DFT results

crystal, space group, method, remark, ΔH_f [eV/atom]
monoclinic SnSi₃Ge₄, Cc, PBEsol, doubtful: it includes the strain energy of another functional's geometry, 0.07